First-principles data

[RPBE//rev-vdW-DF2] reaction CH3N(CH2)CH3* + O* → CH3N(CH)CH3* + OH* on the Ru(0001) surface (remark: not checked against measurements): reaction energy with each species adsorbed separately = 0.44 eV
[r²SCAN+rVV10//rev-vdW-DF2] the reaction BBr* + H* → HBr* + B* on Mo(321) (remark: not checked against measurements): reaction energy with each species adsorbed separately = 1.85 eV
[r²SCAN+rVV10] clean TiN(100) surface, reaction Ru(PhEt)(Et-chd) → Ru(PhEt)* + Et-chd* (Ru(PhEt)(Et-chd) = (1-ethyl-1,4-cyclohexadiene)(ethylbenzene)ruthenium) at a full inhibitor layer of 3-hexyne (bound by hexyne → C6H9* + ½ H2; 2.8 per nm²), less one molecule per cell,, slab cell with a surface area of 1.78 nm² (remark: not checked against measurements): ΔE, separated reactants → adsorbed products = -1.33 eV
[r²SCAN+rVV10//rev-vdW-DF2] the reaction MoOCl4* + SiH3* → MoOCl3* + SiH3Cl* on Si-terminated hexagonal MoSi2(10-11) (remark: this method puts whole depositions too far uphill): reaction energy with each species adsorbed separately = 0.58 eV
[ωB97M-V//r²SCAN+rVV10] methylated amorphous SiO2 (a model of SiOCH), with 2.8 Si-CH3 and 1.4 OH per nm², carrying the product of C-H* + RuO4 → C-(RuO4·H)*, reaction RuO2(OH)(μ-O)* + H2 → RuHO2(μ-O)* + H2O, slab cell with a surface area of 1.45 nm² (remark: not checked against measurements; one patch of a glass that a learned potential made; the gaseous product is hardly bound there; the slab may have a lower form): ΔE, separated reactants → adsorbed products = 0.16 eV
[r²SCAN+rVV10] a-Si3N4 (F: 4.3 nm⁻², NH: 4.3 nm⁻²), reaction F* + BuSH → SBu* + HF (BuSH = butanethiol), slab cell with a surface area of 1.16 nm² (remark: not checked against measurements; its edge-sharing tetrahedra may be unusually reactive; one patch of a glass that a learned potential made; the slab has a lower form): ΔE, separated reactants → adsorbed products = 0.34 eV, ΔE, separated reactants → separated products = 0.79 eV, ΔE_des (gaseous product) = 0.45 eV
[ωB97M-V//r²SCAN+rVV10] OH-terminated amorphous HfO2 (6.7 OH nm⁻²), reaction Hf(NMe2)4 → HfC8H24N4(H)* (in which the surface's O-H bond parts, with what it took from the surface in brackets; Hf(NMe2)4 = tetrakis(dimethylamido)hafnium) at a full inhibitor layer of benzenethiol (bound by PhSH + OH* → C6H5S* + H2O; 4.2 per nm²), less one molecule per cell,, slab cell with a surface area of 1.19 nm² (remark: not checked against measurements; one patch of a glass that a learned potential made): ΔE, separated reactants → adsorbed products = -1.95 eV
[RPBE//rev-vdW-DF2] surface reaction Rh(CO)2_ads → Rh(CO)_ads + CO_ads over Rh(211) (remark: this method puts whole depositions too far uphill): reaction energy with each species adsorbed separately = -0.19 eV
[RPBE//rev-vdW-DF2] the reaction H2O2* + Cl* → OOH* + HCl* on Ir(111) (remark: not checked against measurements): reaction energy with each species adsorbed separately = 0.96 eV